Computed values

- CaLaY2 intermetallic (No. 99): r²SCAN (remark: metallic, and in good metals electrons carry most of the heat) bulk over shear modulus 1.52, longitudinal sound speed 3.67 km/s, transverse sound speed 2.17 km/s, mean sound speed 2.40 km/s, Debye temperature 215 K, minimum lattice thermal conductivity 0.40 W/(m K)